First-principles data

melt-quenched amorphous InGaZnO4 (quench rate 270 K/ps), O atom (bonded to 2 In and 1 Zn; 3.39 Å from the defect) at an O vacancy (charge 0; the missing O was bonded to 1 In and 3 Zn; nearest metals In at 1.4 Å, Zn at 1.7 Å, Zn at 2.1 Å, Zn at 2.4 Å and Ga at 3.7 Å) by LAK on r²SCAN geometries (remark: such values missed their lab check; a learned potential made the glass) -> electric quadrupole coupling constant C_Q of the O-17 nucleus 3.99 MHz